We ran r2SCAN+rVV10 on Pd(acac)2 adsorbed on α-cristobalite SiO2(101) with 4.9 single silanols per nm² (coverage 0.61 per nm², intact) and found that its shortest O-H···O hydrogen bond length, from surface H to acceptor O is 1.75 Å, its largest change in C–O bond distance upon adsorption is 0.016 Å and its largest change in Pd–O bond distance upon adsorption is 0.012 Å.
When As(NMe2)3 adsorbed on hydroxylated α-Al2O3(0001), with 15.3 bridging OH per nm² (coverage 0.73 per nm², intact) is calculated with r2SCAN+rVV10, the min. d(H···N), H-bond with surface O-H as the donor is 2.21 Å, the largest change in As–N bond distance upon adsorption is 0.018 Å and the largest change in C–N bond distance upon adsorption is 0.011 Å.